Calculated properties

According to r2SCAN, Cu at the Zr position in monoclinic ZrO₂ (P2₁/c) (charge -3) has a Bader charge of one Zr atom 3.0 Å from the defect center of 2.63 e, a Bader charge of one O atom 3.0 Å from the defect center of -1.32 e, an average partial charge from Bader analysis of 2 oxygen atoms 3.1 Å away from the defect center of -1.32 e, a Bader charge of one Zr atom 3.3 Å from the defect center of 2.65 e, a Bader charge of one Zr atom 3.4 Å from the defect center of 2.64 e and an average partial charge from Bader analysis of 3 zirconium atoms 3.5 Å away from the defect center of 2.64 e.